First-principles data

We ran DFT-PBE on GeSb (Fm-3m) (+3% biaxial strain in the (001) plane, other dimensions held) and found that its mean nearest-neighbour distance is 2.911 angstrom, its d_min(Ge–first shell) is 2.911 angstrom and its distance from germanium to the furthest atom in its first coordination sphere is 2.998 angstrom.
We ran r2SCAN+D3(BJ) on trigonal ordered PtS0.75Se1.25 (P3m1) (+2.4% biaxial strain in the (0001) plane, other dimensions held) and found that its mean nearest-neighbour distance is 2.487 angstrom, its d_min(Se–first shell) is 2.508 angstrom and its distance from selenium to the furthest atom in its first coordination sphere is 2.520 angstrom.
When Pb2GeSiO8 (P3) (on the lattice of Sn2GeSiO8) is calculated with DFT-PBEsol, the mean nearest-neighbour distance is 1.738 angstrom and the mean Pb-site bond distance (CN = 4) is 2.040 angstrom.
We ran DFT-PBEsol on LuAu (Pm-3m) (on the lattice of MgAu) and found that its mean nearest-neighbour distance is 2.820 angstrom and its mean Lu-site bond distance (CN = 8) is 2.820 angstrom.